Calculated properties

compound & system & functional & remark & solute segregation energy with respect to the most stable solute site in bulk Mo (negative for attraction) [eV] \\
\hline
interstitial C at the asymmetric 52.2° grain boundary (3 -4 0)/(2 -11 10) (Σ75) in bcc Mo & site ranked 11 of 140 from the most stable by a learned potential, 0.67 solute atoms per nm² & r2SCAN & not checked against measurements & -1.65 \\